Calculated properties

In2O3:Ti (Ia-3, 6.25% of In sites, [Ti] = 1.9×10²¹ cm⁻³), periodic array of neutral dopants, site beside 6 O, at the undoped r2SCAN lattice, site symmetry 2, no spin-orbit coupling | HSE06 on r2SCAN geometries (remark: not checked against measurements; another form is close in energy, and other methods may prefer it) | mean energy of the Ti d level in the conduction band relative to the VBM 5.01 eV | E_min − E_VBM for the Ti d level in the conduction band 4.84 eV | E_max(Ti d level in CB) − Ev 5.31 eV | fractional occupancy f of the Ti d resonance in the conduction band 0.0 % | proportion of the titanium d level in the conduction band residing on titanium 76 %